Relaxed structures from a DFT study of interstitial Si in Mg3CdTe4 (P-43m)

They can include metastable forms and reference structures, such as a clean host or a free molecule. Learned potentials proposed many of the starting structures, and made any amorphous part.

A periodic cell (Cd12Mg36SiTe48, charge +2), relaxed in r2SCAN+rVV10:
97
Lattice="6.4584 12.9167 6.4584 6.4584 6.4584 -12.9167 -6.4584 12.9167 -6.4584" pbc="T T T"
Mg 0.028 16.14 -16.15
Te 1.645 17.751 -14.556
Te 4.793 14.539 -14.544
Te 4.79 27.442 -14.544
Mg -3.217 16.149 -12.901
Mg 3.236 16.16 -12.915
Cd 0.043 19.356 -12.891
Mg 3.249 22.563 -12.891
Te 4.856 11.273 -11.275
Te 1.628 14.574 -11.295
Te 4.848 17.727 -11.282
Te -1.625 17.762 -11.284
Te 1.67 20.987 -11.276
Te 4.818 24.2 -11.312
Mg 6.534 9.534 -9.904
Mg 3.153 12.901 -9.772
Mg 3.228 6.495 -9.698
Mg 6.509 16.148 -9.724
Mg 0.006 16.16 -9.692
Mg 3.268 19.358 -9.67
Mg 0.063 22.566 -9.691
Mg 6.46 22.598 -9.706
Mg 3.33 25.799 -9.605
Te 4.87 8.192 -8.061
Te 1.659 11.262 -8.077
Te 7.946 11.285 -8.06
Te 4.868 14.444 -8.087
Te -1.627 14.535 -8.141
Te 1.653 17.726 -8.093
Te 8.088 17.73 -8.087
Te 4.828 21.023 -8.098
Te 1.626 24.207 -8.11
Te 8.093 24.189 -8.1
Te 4.869 27.493 -8.058
Si 5.092 11.342 -7.849
Cd -0.05 12.918 -6.469
Mg -3.178 16.149 -6.501
Mg 3.226 16.143 -6.45
Mg 9.779 16.244 -6.473
Cd 0.01 19.374 -6.459
Cd 6.461 19.394 -6.47
Mg 3.222 22.599 -6.465
Mg 9.675 22.585 -6.485
Cd 6.471 25.809 -6.456
Mg 3.029 9.531 -6.39
Cd 6.705 13.271 -6.226
Te 4.879 11.281 -4.991
Te -4.714 14.461 -4.914
Te 1.628 14.533 -4.869
Te -1.621 11.248 -4.846
Te -1.643 17.739 -4.817
Te 4.841 17.73 -4.849
Te 11.336 17.803 -4.786
Te 1.634 21.002 -4.832
Te 8.099 21.018 -4.828
Te 4.829 24.19 -4.832
Te 1.556 8.009 -4.716
Te 8.294 14.74 -4.626
Mg 3.207 12.943 -3.269
Mg 0.024 16.138 -3.252
Mg 3.228 19.363 -3.252
Mg 6.44 22.578 -3.251
Mg 3.213 25.812 -3.254
Mg 3.251 6.423 -3.183
Mg -0.033 9.698 -3.182
Mg -3.178 12.876 -3.225
Mg -0.021 22.572 -3.245
Mg 6.446 16.25 -3.14
Te 4.842 8.109 -1.656
Te 1.661 11.291 -1.665
Te 4.836 14.524 -1.678
Te -1.633 14.564 -1.654
Te 1.645 17.727 -1.658
Te 1.635 24.159 -1.67
Te 1.629 4.794 -1.631
Te 8.137 17.81 -1.588
Te 4.82 21 -1.649
Cd 0.011 25.807 -0.077
Cd 0.024 6.479 -0.045
Mg 3.254 9.704 -0.015
Cd 0.016 12.925 -0.012
Cd 6.457 12.917 0.008
Mg 3.223 16.117 -0.03
Cd 0.021 19.362 -0.024
Cd 6.395 19.357 0.013
Mg 3.215 22.581 -0.016
Te 1.648 8.091 1.603
Te 4.826 11.28 1.633
Te 1.637 14.547 1.624
Te 8.097 14.552 1.623
Te 4.796 17.703 1.626
Te 1.633 20.995 1.624
Mg 3.223 6.48 3.19
Mg 3.223 12.91 3.216
Mg 6.452 16.132 3.21
Mg 3.22 19.357 3.213
Te 4.818 14.548 4.811

A periodic cell (Cd12Mg36SiTe48, charge +2), relaxed in r2SCAN+rVV10:
97
Lattice="6.4584 12.9167 6.4584 6.4584 6.4584 -12.9167 -6.4584 12.9167 -6.4584" pbc="T T T"
Mg 0.028 16.174 -16.198
Mg 3.161 12.961 -16.107
Mg 3.211 19.431 -16.139
Te 4.8 14.574 -14.567
Te 1.622 17.768 -14.573
Cd 0.007 13.038 -13.019
Mg 3.224 9.732 -12.909
Mg 3.209 16.17 -12.922
Cd 0.007 19.385 -12.925
Cd 6.42 19.377 -12.938
Mg 3.225 22.622 -12.94
Te 4.821 11.303 -11.304
Te 1.608 14.567 -11.279
Te 8.072 14.584 -11.273
Te 4.799 17.749 -11.292
Te -1.676 17.782 -11.324
Te 1.618 21.036 -11.308
Te 8.052 21 -11.292
Te 4.814 24.22 -11.309
Mg 6.482 9.737 -9.729
Mg 3.231 12.921 -9.745
Mg -0.031 16.202 -9.722
Mg 6.418 16.16 -9.69
Mg 3.209 19.389 -9.717
Mg 9.655 19.377 -9.706
Mg 6.43 22.617 -9.722
Mg 3.22 25.847 -9.722
Si 1.379 8.312 -8.178
Te 4.793 27.547 -8.173
Te 4.791 8.141 -8.123
Te 1.549 11.181 -8.111
Te 8.085 11.305 -8.106
Te 4.768 14.544 -8.11
Te -1.65 14.582 -8.137
Te 1.598 17.781 -8.122
Te 8.059 17.768 -8.087
Te 4.8 21.037 -8.11
Te 11.223 20.994 -8.059
Te 1.589 24.249 -8.136
Te 8.05 24.194 -8.081
Mg -3.227 9.752 -6.458
Cd -6.43 12.936 -6.482
Cd 6.487 12.978 -6.499
Mg -3.231 16.193 -6.48
Mg 3.179 16.171 -6.508
Mg 9.672 16.157 -6.495
Cd -0.028 19.402 -6.475
Cd 6.38 19.361 -6.497
Mg 3.136 22.605 -6.545
Cd -0.094 12.983 -6.425
Mg 3.39 9.762 -6.346
Te 4.621 24.417 -5.028
Te 1.577 8.131 -4.932
Te -4.823 14.583 -4.851
Te 1.62 14.562 -4.86
Te 4.79 17.737 -4.851
Te 11.3 17.744 -4.885
Te -1.665 11.315 -4.818
Te 4.872 11.388 -4.782
Te 8.094 14.592 -4.834
Te -1.643 17.769 -4.839
Te 1.633 21.032 -4.832
Te 8 21.064 -4.728
Mg 6.187 22.885 -3.518
Mg 3.208 6.48 -3.255
Mg 6.409 16.135 -3.276
Mg -0.001 16.184 -3.253
Mg 9.762 19.331 -3.278
Mg 3.232 19.382 -3.288
Mg -0.024 22.623 -3.256
Mg -0.039 3.216 -3.163
Mg -0.046 9.73 -3.227
Mg 6.453 9.689 -3.232
Mg 3.186 12.956 -3.214
Mg 3.123 25.944 -3.243
Te 1.607 4.865 -1.656
Te 4.787 8.116 -1.662
Te 1.613 11.288 -1.657
Te -1.628 14.589 -1.657
Te 1.65 17.796 -1.661
Te 8.046 17.801 -1.678
Te -1.649 21.035 -1.662
Te 4.977 21.058 -1.657
Te 1.643 24.201 -1.669
Te 4.796 14.588 -1.644
Cd -0.005 6.512 -0.006
Mg 3.201 9.702 -0.009
Cd 6.415 12.93 -0.016
Mg 3.147 16.119 -0.033
Mg 9.673 16.171 -0.028
Cd -0.029 19.397 -0.031
Cd 6.383 19.128 0.182
Te 4.797 11.297 1.62
Te 8.015 14.634 1.591
Te 1.653 21.024 1.576
Te 4.677 17.663 1.729
Mg 3.218 6.481 3.21

A periodic cell (Cd6Mg18SiTe24, charge +2), relaxed in r2SCAN+rVV10:
49
Lattice="6.4584 -6.4584 6.4584 6.4584 -6.4584 -6.4584 6.4584 12.9167 0" pbc="T T T"
Te 8.174 -4.854 -4.86
Te 8.064 1.639 -4.826
Te 11.326 4.865 -4.79
Mg 6.428 -3.27 -3.278
Mg 9.708 0.01 -3.291
Mg 12.876 3.186 -3.218
Mg 6.462 3.252 -3.208
Mg 9.719 6.49 -3.207
Mg 9.516 -6.597 -3.09
Mg 13.056 -3.048 -3.077
Te 11.296 -4.835 -1.76
Te 8.21 -1.763 -1.775
Te 8.115 4.825 -1.666
Te 11.309 -11.222 -1.629
Te 4.851 -4.798 -1.591
Te 11.25 1.579 -1.619
Te 14.646 -1.534 -1.521
Te 4.826 1.63 -1.52
Te 14.46 4.729 -1.529
Cd 6.647 -0.2 -0.21
Mg 3.076 3.369 -0.123
Cd 6.521 6.467 -0.059
Cd 12.915 -6.448 0.003
Mg 9.709 -3.269 0.004
Mg 9.673 3.244 -0.039
Mg 9.642 9.697 -0.016
Mg 16.191 -3.213 0.069
Cd 12.912 0.032 0.07
Mg 16.149 3.203 0.062
Cd 12.859 6.432 0.066
Te 11.292 -8.054 1.635
Te 8.101 -4.831 1.628
Te 11.258 -1.658 1.637
Te 4.815 -1.509 1.603
Si 4.888 1.595 1.589
Te 7.957 1.646 1.606
Te 4.856 4.735 1.588
Te 8.086 8.091 1.645
Te 14.549 1.638 1.691
Te 11.226 4.782 1.67
Mg 6.449 -3.224 3.179
Mg 9.69 0.027 3.196
Mg 12.882 3.205 3.249
Mg 9.722 6.505 3.238
Mg 9.663 -6.471 3.253
Te 8.013 -1.551 4.724
Te 14.538 4.81 4.801
Te 11.244 1.613 4.853
Cd 12.906 6.425 6.393

A periodic cell (Cd12Mg36SiTe48), relaxed in r2SCAN+rVV10:
97
Lattice="6.4584 12.9167 6.4584 6.4584 6.4584 -12.9167 -6.4584 12.9167 -6.4584" pbc="T T T"
Mg 3.226 19.335 -16.141
Te 4.766 27.477 -14.556
Te 1.676 17.665 -14.546
Mg 3.229 9.712 -12.899
Cd 0.026 12.97 -12.893
Mg 3.255 16.075 -12.881
Cd 0.032 19.252 -12.897
Cd 6.43 25.873 -12.916
Mg 3.296 22.48 -12.828
Te 4.841 17.857 -11.438
Te 4.875 11.265 -11.275
Te 1.648 20.908 -11.265
Te 4.805 24.22 -11.281
Te 1.722 14.46 -11.212
Te 8.068 14.544 -11.247
Te -1.611 17.661 -11.249
Mg 6.512 16.367 -9.837
Mg 6.4 9.574 -9.663
Mg 0.008 9.722 -9.674
Mg -3.221 12.915 -9.683
Mg 0.066 16.083 -9.673
Mg 3.25 19.304 -9.662
Mg 6.445 22.633 -9.677
Mg 3.185 25.838 -9.702
Mg 9.683 25.82 -9.688
Mg 6.455 29.053 -9.69
Mg 9.588 12.888 -9.605
Mg 0.088 22.462 -9.597
Mg 3.426 12.849 -9.499
Te 4.542 15.161 -8.378
Te 4.838 7.893 -8.111
Te -1.624 14.54 -8.078
Te 8.095 17.841 -8.098
Te 1.476 17.868 -8.065
Te 4.786 21.04 -8.105
Te 1.61 24.222 -8.087
Te 8.082 24.21 -8.078
Te 4.811 27.457 -8.11
Te 8.109 11.047 -8.042
Te 1.647 11.27 -8.046
Si 5.576 11.656 -7.297
Mg 3.292 9.582 -6.555
Cd -6.419 12.955 -6.493
Cd 6.34 13.896 -6.543
Mg 9.73 16.273 -6.498
Cd 6.437 19.464 -6.452
Mg 3.235 29.05 -6.462
Cd -0.037 6.49 -6.422
Mg -3.235 9.708 -6.449
Cd -0.005 12.905 -6.444
Mg -3.219 16.129 -6.44
Mg 3.076 16.365 -6.406
Cd -0.132 19.453 -6.375
Mg 3.217 22.642 -6.446
Te 1.66 8.066 -4.839
Te 4.859 11.025 -4.768
Te -1.615 11.259 -4.804
Te -4.802 14.525 -4.821
Te 1.668 14.553 -4.838
Te -1.7 17.753 -4.759
Te 4.799 17.836 -4.802
Te 11.345 17.771 -4.849
Te 8.101 21.031 -4.798
Te 1.591 21.068 -4.818
Te 4.839 24.215 -4.829
Te 8.179 14.807 -4.719
Mg 3.244 6.419 -3.254
Mg 3.293 12.882 -3.311
Mg 0.027 16.169 -3.252
Mg 9.654 19.295 -3.265
Mg 0.009 3.243 -3.235
Mg 0.037 9.651 -3.242
Mg 6.405 16.269 -3.159
Mg 3.194 19.458 -3.212
Mg -0.052 22.636 -3.225
Te 1.68 11.285 -1.688
Te -1.624 14.574 -1.705
Te 4.8 14.555 -1.672
Te 1.631 24.193 -1.651
Te 1.663 4.803 -1.633
Te -1.611 8.067 -1.648
Te 4.74 8.106 -1.612
Te 1.614 17.786 -1.645
Te 8.076 17.768 -1.57
Te 4.821 21.047 -1.627
Cd 0.062 12.989 -0.125
Cd 0.019 6.439 -0.016
Mg 3.195 9.707 0.035
Cd 6.436 12.956 0
Mg 3.207 16.172 -0.033
Te 4.793 11.326 1.633
Te 8.097 14.548 1.637
Te 1.614 14.602 1.61
Te 4.805 17.726 1.628
Te 1.639 21.009 1.636
Mg 3.225 12.999 3.216
Te 4.826 14.591 4.825

A periodic cell (Cd12Mg36SiTe48), relaxed in r2SCAN+rVV10:
97
Lattice="6.4584 12.9167 6.4584 6.4584 6.4584 -12.9167 -6.4584 12.9167 -6.4584" pbc="T T T"
Mg 3.202 19.351 -16.087
Te 1.586 17.521 -14.659
Te 4.796 14.587 -14.49
Te 4.772 21.043 -14.531
Mg 3.37 22.863 -12.953
Mg 3.277 9.645 -12.894
Cd 6.446 19.414 -12.919
Mg 3.103 16.111 -12.781
Cd 0.191 20.296 -12.736
Si 0.898 18.003 -12.079
Te 4.898 11.273 -11.327
Te 8.052 14.612 -11.293
Te -1.669 17.5 -11.346
Te 4.773 17.806 -11.309
Te 4.981 24.339 -11.281
Te 1.683 14.3 -11.232
Te 1.912 21.667 -10.967
Mg 0.115 16.046 -9.759
Mg 3.144 19.467 -9.756
Mg 6.386 28.897 -9.792
Mg 0.052 9.662 -9.669
Mg 6.523 9.734 -9.725
Mg -3.176 12.903 -9.658
Mg 6.397 16.201 -9.707
Mg 9.662 19.375 -9.675
Mg 6.461 22.604 -9.683
Mg 3.219 25.78 -9.688
Mg 3.3 6.409 -9.636
Mg 3.317 12.79 -9.624
Te 4.789 8.252 -8.124
Te 8.085 11.373 -8.108
Te -1.591 14.558 -8.086
Te 4.798 14.588 -8.096
Te 1.594 17.793 -8.142
Te 8.047 17.758 -8.09
Te 4.815 21.024 -8.087
Te 8.157 24.134 -8.105
Te 4.854 27.356 -8.09
Te 1.611 11.285 -8.035
Te 1.622 24.355 -7.914
Mg -3.162 9.702 -6.463
Cd -6.419 12.9 -6.452
Mg -3.195 16.137 -6.461
Mg 3.194 16.213 -6.491
Mg 9.652 16.165 -6.478
Cd -0.011 19.407 -6.46
Cd 6.489 25.699 -6.459
Mg 3.171 28.894 -6.54
Cd 0.04 6.447 -6.438
Mg 3.194 9.74 -6.395
Cd -0.014 12.938 -6.411
Cd 6.447 12.989 -6.441
Cd 6.461 19.43 -6.437
Mg 3.223 22.611 -6.448
Te 1.664 8.074 -4.787
Te -1.622 11.288 -4.768
Te 4.785 11.38 -4.802
Te -4.789 14.537 -4.813
Te 1.608 14.63 -4.824
Te 8.114 14.566 -4.796
Te 11.292 17.715 -4.841
Te -1.665 17.79 -4.829
Te 4.822 17.758 -4.842
Te 1.629 21.016 -4.815
Te 8.163 20.977 -4.779
Te 4.838 24.146 -4.786
Mg 3.322 6.414 -3.295
Mg 0.016 3.252 -3.179
Mg -3.182 6.454 -3.192
Mg -0.001 9.664 -3.181
Mg 3.185 13.009 -3.216
Mg -0.055 16.181 -3.234
Mg 6.443 16.165 -3.24
Mg 3.242 19.385 -3.23
Mg 0.002 22.635 -3.239
Mg 6.389 9.955 -3.045
Te 4.82 8.114 -1.669
Te 1.636 17.742 -1.663
Te 1.704 4.842 -1.645
Te 1.617 11.329 -1.644
Te 4.806 14.61 -1.615
Te 8.111 17.715 -1.628
Te 4.861 20.988 -1.626
Te -1.642 21.055 -1.648
Te 1.667 24.182 -1.63
Cd 0.034 6.488 -0.052
Cd 0.092 19.476 -0.072
Mg 3.197 9.701 -0.029
Mg 3.212 16.193 0.024
Cd 6.373 13.027 0.124
Te 4.777 11.275 1.642
Te 1.638 14.565 1.636
Te 1.736 20.999 1.608
Te 8.097 14.552 1.726
Te 4.851 17.74 1.654
Mg 3.208 6.536 3.202
Te 4.85 14.518 4.825

A periodic cell (Cd6Mg18SiTe24), relaxed in r2SCAN+rVV10 with forces of up to 0.10 eV/Å left:
49
Lattice="6.4584 -6.4584 6.4584 6.4584 -6.4584 -6.4584 6.4584 12.9167 0" pbc="T T T"
Te 8.166 -4.807 -4.863
Te 11.191 -1.48 -4.874
Te 11.328 4.735 -4.851
Mg 9.571 0.215 -3.359
Mg 12.891 2.976 -3.361
Mg 12.859 -3.002 -3.267
Mg 9.74 6.338 -3.207
Mg 9.529 -7.008 -3.096
Mg 6.661 -3.056 -3.11
Si 8.449 -4.916 -2.111
Te 4.956 -4.897 -1.758
Te 11.214 -4.72 -1.784
Te 14.569 -1.509 -1.68
Te 11.218 1.618 -1.652
Te 4.675 1.764 -1.699
Te 8.056 4.741 -1.69
Te 7.954 -1.123 -1.612
Te 14.53 4.176 -1.532
Mg 9.48 -3.008 -0.267
Cd 6.67 -6.632 -0.245
Cd 12.764 -6.468 -0.111
Mg 3.346 -3.302 -0.133
Mg 16.122 -3.186 -0.103
Mg 3.154 3.394 -0.054
Cd 6.46 6.457 -0.123
Cd 12.882 0.024 -0.001
Mg 9.69 3.254 -0.002
Cd 6.556 12.782 0.004
Cd 6.269 0.317 0.103
Mg 16.309 2.945 0.144
Te 8.145 -4.84 1.446
Te 14.404 -4.73 1.439
Te 11.156 -1.607 1.531
Te 11.364 4.85 1.543
Te 8.183 8.023 1.479
Te 11.323 -8.136 1.635
Te 4.835 -1.663 1.566
Te 14.564 1.5 1.729
Te 8.033 1.799 1.699
Mg 9.693 -6.435 3.129
Mg 6.507 -3.297 3.099
Mg 12.809 -3.185 3.122
Mg 9.64 0.057 3.16
Mg 12.937 3.239 3.172
Mg 9.786 6.471 3.161
Te 7.999 -1.577 4.71
Te 8.182 -8.128 4.75
Te 4.99 -4.912 4.807
Te 11.269 1.661 4.752

A periodic cell (Cd12Mg36SiTe48, charge -2), relaxed in r2SCAN+rVV10:
97
Lattice="6.4584 12.9167 6.4584 6.4584 6.4584 -12.9167 -6.4584 12.9167 -6.4584" pbc="T T T"
Mg -0.013 16.168 -16.068
Mg 3.178 19.489 -16.146
Te 1.767 17.705 -14.575
Te 4.809 27.46 -14.56
Te 4.673 14.511 -14.456
Cd 6.379 12.92 -12.881
Cd -0.067 12.966 -12.855
Cd 0.15 19.3 -12.918
Cd 6.443 19.356 -12.868
Mg 3.298 22.648 -12.884
Mg 3.18 16.123 -12.801
Te 4.753 11.289 -11.279
Te 1.777 21.037 -11.263
Te 8.056 27.485 -11.263
Te 1.707 14.426 -11.179
Te 8.083 14.519 -11.25
Te 4.848 17.696 -11.218
Te 8.061 21.005 -11.237
Te 4.831 24.274 -11.223
Te -1.971 17.038 -10.234
Mg 6.514 9.763 -9.816
Mg -3.223 13.023 -9.683
Mg 3.29 19.388 -9.659
Mg 6.443 22.634 -9.651
Mg 9.635 25.806 -9.69
Mg 3.201 6.413 -9.599
Mg 0.06 9.727 -9.576
Mg 6.454 16.067 -9.619
Mg 9.653 19.354 -9.641
Mg 0.088 22.538 -9.637
Mg 3.243 25.894 -9.57
Mg 3.171 12.709 -9.506
Mg 0.255 15.875 -9.352
Te 4.958 8.117 -8.36
Te 8.134 11.259 -8.102
Te 11.241 21.023 -8.086
Te 4.822 14.444 -8.043
Te 8.069 17.705 -8.042
Te 1.763 17.755 -8.006
Te 4.84 21.027 -8.038
Te 1.645 24.209 -8.027
Te 8.041 24.224 -8.036
Te 4.771 27.592 -7.963
Te 1.842 10.934 -7.867
Te -1.513 14.277 -7.872
Mg -3.163 16.163 -6.653
Cd -0.013 19.358 -6.48
Mg 3.284 3.649 -6.388
Cd 0.168 12.556 -6.378
Cd 6.413 12.738 -6.404
Mg 3.25 16.059 -6.414
Mg 9.654 16.083 -6.415
Cd 6.449 19.369 -6.399
Cd 12.856 19.383 -6.415
Mg 3.241 22.622 -6.395
Mg 9.632 22.584 -6.428
Mg 3.635 8.676 -5.983
Si 4.305 5.939 -5.71
Te -4.788 14.613 -4.932
Te -1.618 17.682 -4.859
Te 4.81 11.037 -4.815
Te -1.763 11.299 -4.764
Te 1.67 14.426 -4.803
Te 8.045 14.462 -4.809
Te 4.766 17.727 -4.822
Te 11.246 17.699 -4.799
Te 1.603 21.011 -4.811
Te 8.065 20.991 -4.774
Te 1.238 8.161 -4.662
Te 4.825 24.2 -4.744
Mg 3.148 6.567 -3.36
Mg 6.338 16.048 -3.269
Mg 0.035 16.079 -3.272
Mg -3.198 19.331 -3.255
Mg 0.003 3.252 -3.208
Mg 3.236 12.728 -3.248
Mg 3.193 19.368 -3.22
Mg -0.016 22.63 -3.214
Mg -0.258 9.759 -3.061
Te 7.867 17.709 -1.731
Te 1.546 4.915 -1.597
Te 4.809 8.081 -1.628
Te 1.584 11.232 -1.577
Te 4.751 14.435 -1.646
Te -1.608 14.56 -1.61
Te 1.608 17.709 -1.635
Te 4.747 21.045 -1.643
Te 1.593 24.259 -1.65
Mg 3.227 9.646 0.029
Mg 3.206 16.086 -0.014
Cd 0.004 19.39 -0.001
Cd 6.374 19.378 -0.005
Mg 3.163 22.642 -0.002
Cd 6.464 12.954 0.076
Te 8.094 14.637 1.589
Te 4.75 17.693 1.639
Te 4.782 11.283 1.655

A periodic cell (Cd12Mg36SiTe48, charge -2), relaxed in r2SCAN+rVV10:
97
Lattice="6.4584 12.9167 6.4584 6.4584 6.4584 -12.9167 -6.4584 12.9167 -6.4584" pbc="T T T"
Te 2.277 21.271 -16.611
Mg 3.219 25.752 -16.148
Mg 3.484 19.057 -15.755
Te 4.795 14.563 -14.52
Te 1.589 17.578 -14.406
Mg 3.197 22.569 -13.014
Mg 3.34 9.759 -12.946
Cd 0.015 12.88 -12.88
Cd 6.467 12.914 -12.901
Cd -0.005 19.392 -12.901
Cd 6.452 25.78 -12.916
Mg 3.182 16.023 -12.775
Cd 6.6 19.261 -12.723
Si 6.782 8.477 -11.979
Te 8.109 14.546 -11.252
Te -1.664 17.742 -11.273
Te 1.683 20.991 -11.262
Te 4.794 24.152 -11.29
Te 4.693 11.521 -11.209
Te 4.819 17.666 -11.209
Te 8.141 21.033 -11.213
Te 1.47 14.581 -11.14
Mg 4.665 7.273 -10.73
Mg 0.17 9.598 -9.703
Mg 6.37 9.824 -9.659
Mg -3.159 12.878 -9.693
Mg 9.689 19.334 -9.676
Mg 0.039 22.585 -9.669
Mg 6.453 22.607 -9.66
Mg 3.248 25.808 -9.661
Mg 6.475 28.952 -9.66
Mg 3.115 13.028 -9.559
Mg 6.454 16.079 -9.617
Mg 3.246 19.353 -9.635
Mg -0.18 16.169 -9.539
Te 1.613 17.724 -8.06
Te 8.107 17.687 -8.076
Te 8.108 24.219 -8.099
Te 4.828 8.119 -8.037
Te 1.581 11.314 -8.011
Te 8.011 11.421 -7.982
Te 4.783 14.59 -7.976
Te 4.883 20.963 -8.04
Te 1.663 24.17 -8.048
Te 4.816 27.416 -8.03
Te -1.84 14.586 -7.932
Mg 3.218 9.697 -6.448
Cd -0.081 12.989 -6.409
Mg 9.66 16.041 -6.45
Mg 3.226 16.213 -6.363
Cd -0.07 19.29 -6.394
Cd 6.623 19.404 -6.373
Mg 3.265 22.561 -6.422
Cd 6.413 12.982 -6.309
Mg -3.798 15.943 -6.286
Te 11.361 17.502 -4.896
Te -1.757 17.639 -4.896
Te 1.622 8.097 -4.841
Te -1.616 11.21 -4.806
Te 1.623 14.566 -4.776
Te 4.906 17.763 -4.78
Te 1.645 20.931 -4.847
Te 8.359 20.979 -4.797
Te 4.905 24.109 -4.789
Te 4.8 11.259 -4.749
Te 8.076 14.569 -4.707
Mg 3.229 6.497 -3.255
Mg -0.017 22.502 -3.272
Mg -0.013 3.205 -3.186
Mg -3.173 6.423 -3.242
Mg 0.02 9.64 -3.205
Mg 3.224 12.926 -3.177
Mg -0.098 16.134 -3.226
Mg 3.267 19.367 -3.206
Mg 6.555 16.25 -3.075
Te 8.326 17.856 -1.767
Te 1.785 23.969 -1.782
Te 1.629 4.9 -1.681
Te 1.631 17.71 -1.663
Te -1.643 20.94 -1.654
Te 4.943 20.944 -1.658
Te 4.862 8.07 -1.63
Te 1.662 11.234 -1.6
Te 4.847 14.557 -1.61
Te -1.411 14.463 -1.414
Cd 6.62 19.232 -0.085
Cd 0.31 25.566 -0.061
Mg 3.265 9.635 0.009
Cd 6.49 12.927 0.033
Mg 3.241 16.153 0.014
Mg 9.624 16.186 -0.041
Mg 3.321 22.478 -0.01
Te 4.843 11.254 1.629
Te 4.879 17.736 1.602
Te 1.668 20.94 1.623
Te 8.133 14.541 1.673
Te 4.767 14.521 4.744

A periodic cell (Cd6Mg18SiTe24, charge -2), relaxed in r2SCAN+rVV10 with forces of up to 0.15 eV/Å left:
49
Lattice="6.4584 -6.4584 6.4584 6.4584 -6.4584 -6.4584 6.4584 12.9167 0" pbc="T T T"
Te 11.437 4.621 -4.918
Te 8.095 -4.807 -4.782
Te 11.284 -1.592 -4.833
Mg 9.585 6.09 -3.502
Mg 9.723 0.202 -3.369
Mg 13.151 3.133 -3.267
Mg 12.836 -3.216 -3.184
Mg 9.578 -6.411 -3.055
Mg 6.607 -3.214 -3.026
Te 10.683 8.32 -2.551
Te 8.121 -1.246 -1.711
Te 11.345 1.683 -1.71
Te 11.091 -4.649 -1.563
Te 14.526 -1.649 -1.629
Te 17.76 1.571 -1.575
Te 8.089 4.665 -1.649
Te 4.839 1.68 -1.531
Te 14.637 4.656 -1.521
Te 1.797 -1.745 -1.427
Si 6.074 -4.374 -0.603
Mg 8.774 -3.56 -0.303
Cd 12.775 -6.332 -0.052
Mg 16.202 -3.285 -0.12
Cd 12.647 -0.191 -0.026
Cd 0.103 -0.026 -0.017
Mg 9.722 3.133 0.033
Mg 3.166 3.27 0.019
Cd 6.584 6.4 0.011
Mg 3.747 -3.383 0.06
Cd 6.424 0.044 0.143
Cd 12.785 6.201 0.108
Mg 16.218 3.105 0.171
Te 14.499 -4.701 1.535
Te 10.99 -1.841 1.496
Te 14.394 1.405 1.494
Te 11.41 -8.064 1.631
Te 8.31 7.999 1.567
Te 8.098 1.661 1.749
Te 11.324 4.54 1.828
Te 4.812 -1.483 1.869
Te 8.155 -4.982 2.001
Mg 12.763 -3.207 3.151
Mg 9.723 -0.095 3.208
Mg 6.461 -3.248 3.27
Mg 9.774 6.362 3.256
Mg 9.836 -6.589 3.393
Mg 13.168 3.082 3.363
Te 11.367 1.502 4.815
Te 8.037 -1.558 4.878

A periodic cell (Cd12Mg36SiTe48, charge -2), relaxed in r2SCAN+rVV10:
97
Lattice="6.4584 12.9167 6.4584 6.4584 6.4584 -12.9167 -6.4584 12.9167 -6.4584" pbc="T T T"
Te 1.499 21.067 -17.645
Mg 0.1 16.185 -16.213
Mg 3.169 19.545 -16.038
Te 4.783 14.601 -14.562
Te 1.559 17.861 -14.527
Te 4.81 21.1 -14.436
Cd 0.031 12.984 -12.968
Mg 3.208 16.255 -12.969
Cd 6.46 19.384 -12.9
Cd -0.151 19.469 -12.894
Mg 3.192 22.68 -12.842
Te 1.657 14.653 -11.351
Te 4.818 11.322 -11.316
Te -1.65 17.703 -11.267
Te 4.807 17.775 -11.258
Te 1.578 21.045 -11.265
Te 4.866 24.245 -11.251
Te 8.082 20.981 -11.216
Mg 3.364 13.123 -9.798
Mg 9.651 12.887 -9.657
Mg -0.021 16.103 -9.685
Mg 6.522 16.227 -9.691
Mg 3.177 19.398 -9.673
Mg 6.288 9.709 -9.583
Mg 6.454 22.607 -9.639
Mg 3.253 25.844 -9.648
Mg 0.127 9.764 -9.511
Te 1.724 11.671 -8.198
Te 4.895 27.525 -8.171
Te 4.591 8.11 -8.067
Te 8.027 11.279 -8.057
Te -1.696 14.587 -8.058
Te 4.95 14.606 -8.108
Te 1.608 17.706 -8.101
Te 4.791 21.014 -8.061
Te 1.667 24.174 -8.079
Te 8.122 24.212 -8.1
Te 8.12 17.787 -8.043
Te 11.286 21.008 -8.042
Si -0.514 8.634 -7.136
Mg 2.194 9.229 -6.956
Cd -6.425 12.902 -6.461
Mg 3.229 16.079 -6.516
Mg 9.68 16.102 -6.459
Cd -0.129 19.309 -6.539
Mg 3.254 28.995 -6.466
Mg -2.803 9.639 -6.439
Cd -0.012 12.976 -6.416
Mg -3.31 16.111 -6.377
Cd 6.441 19.42 -6.393
Mg 9.664 22.597 -6.434
Cd 6.34 12.829 -6.332
Mg 3.248 22.601 -6.338
Te 4.618 11.115 -4.981
Te 4.867 17.607 -4.882
Te 11.288 17.703 -4.851
Te 1.469 20.929 -4.946
Te 4.946 24.275 -4.866
Te 8.09 14.49 -4.829
Te 1.666 14.589 -4.771
Te -1.671 17.699 -4.794
Te 8.098 21.019 -4.773
Te -1.656 11.511 -4.648
Te 1.706 8.013 -4.525
Mg 3.042 19.106 -3.467
Mg -0.016 9.726 -3.269
Mg 6.376 9.816 -3.297
Mg 3.262 12.813 -3.293
Mg 0.042 3.173 -3.182
Mg 6.462 16.048 -3.2
Mg -0.006 16.137 -3.182
Mg 9.643 19.264 -3.242
Mg 0.106 22.59 -3.157
Mg 3.276 25.751 -3.201
Mg 3.317 6.402 -3.109
Te 4.154 21.364 -2.607
Te 1.628 4.808 -1.575
Te 4.842 8.161 -1.636
Te 1.626 11.295 -1.597
Te 4.804 14.464 -1.624
Te 8.099 17.606 -1.621
Te 1.625 17.682 -1.564
Te -1.623 20.986 -1.635
Te 1.717 24.175 -1.508
Cd -0.017 6.519 -0.028
Mg 3.253 9.714 0.022
Cd 6.492 12.892 0.018
Mg 3.234 16.059 0.034
Cd 0.067 19.445 0.039
Cd 6.412 19.243 0.065
Te 1.651 8.107 1.643
Te 1.776 21.067 1.581
Te 4.876 11.258 1.697
Te 8.137 14.501 1.67
Te 4.809 17.591 1.708
Mg 3.268 19.36 3.196
Mg 3.277 12.908 3.262
